formula; method; remark; transition-state energy relative to the adsorbed reactant [eV]
CH3NC(CH3)O* → CH3C(O)NCH2* + H* on Ru(0001); rev-vdW-DF2; this method missed its lab check; 0.51